{"formula": "monoclinic Zn₅Hg₃Se₄Te₄", "sg": "Cm, #8", "xc": "hybrid DFT (HSE06)", "computed band gap [eV]": 0.57}
{"formula": "tetragonal Y₂HfN₃(110) slab", "sg": "I4/mmm, #139", "case": "9.5 Å thick layer", "xc": "r2SCAN+SOC", "computed band gap [eV]": 0.00}
{"formula": "orthorhombic Cu₂SiSe₃(100) slab", "sg": "Cmc2₁, #36", "case": "5.7 Å thick layer", "xc": "HISS", "computed band gap [eV]": 2.58}
{"formula": "cubic CeSb", "sg": "Fm-3m, #225", "experiment": "band gap 0 eV (a metal, no gap)", "xc": "hybrid DFT (HSE06)", "computed band gap [eV]": 0.00}
{"formula": "hexagonal Fe₆SiGe₂(10-10) slab", "sg": "P-62m, #189", "case": "16.7 Å thick layer", "xc": "DFT (PBEsol)", "computed band gap [eV]": 0.00}
{"formula": "rhombohedral RhPtCu₂(11-20) slab", "sg": "R3m, #160", "case": "8.0 Å thick layer", "xc": "HSE12", "computed band gap [eV]": 0.00}
{"formula": "La5NS4", "sg": "I4/mmm", "case": "(110) surface, 5.7 Å film", "xc": "HISS", "computed band gap [eV]": 0.00}
{"formula": "hexagonal BaCaAs₂", "sg": "P-6m2, #187", "xc": "evGW@r2SCAN", "computed band gap [eV]": 0.92}
{"formula": "tetragonal CdSn₃Te₄(110) slab", "sg": "P4/mmm, #123", "case": "12.4 Å thick layer", "experiment": "CdSn3Te4 (rock salt, Fm-3m): optical gap 0.8 eV (film, direct, optical transmittance)", "xc": "hybrid DFT (HSE06)", "remark": "doubtful", "computed band gap [eV]": 0.29}
{"formula": "VMn3Te8", "sg": "R-3m", "xc": "HISS", "computed band gap [eV]": 0.00}
{"formula": "SrPbCa2Zn2S6", "sg": "Amm2", "xc": "hybrid DFT (HSE06)", "computed band gap [eV]": 3.22}
{"formula": "monoclinic Sr₆Si₂SO", "sg": "C2/m, #12", "xc": "hybrid DFT (HSE06)", "computed band gap [eV]": 1.10}
{"formula": "tetragonal SrScSn", "sg": "P4/nmm, #129", "xc": "WC", "computed band gap [eV]": 0.00}
{"formula": "orthorhombic RbKS(100) slab", "sg": "Pnma, #62", "case": "12.2 Å thick layer", "xc": "N12-SX", "computed band gap [eV]": 2.09}
{"formula": "YNi₂Ge", "case": "(10-10)-oriented film, film thickness ~10 Å, plane indexed on the ordered lattice", "xc": "hybrid DFT (HSE06)", "computed band gap [eV]": 0.00}
{"formula": "tetragonal Tl₂SnFCl₅", "sg": "I4mm, #107", "xc": "hybrid DFT (HSE06)", "computed band gap [eV]": 3.71}